Simulation summary

Formula  Symmetry  Theory  Remark  Result
Nb2AlN  P63/mmc  PET-OMat-S (machine-learned potential)  -  K0 183 GPa
Sb3GaP4  Pm  SevenNet-0 (machine-learned potential)  without LO-TO splitting  highest phonon wavenumber at q = 0 (without LO–TO splitting) 326 cm⁻¹